Computed values

Calculations on ZrTi3N4 [R-3m] with r2SCAN yield an elastic shear modulus of 182 GPa and a Young's modulus of 450 GPa. With r2SCAN, we obtain for La3Pd2Cu3 [#189] an elastic shear modulus of 19 GPa and a Young's modulus of 52 GPa.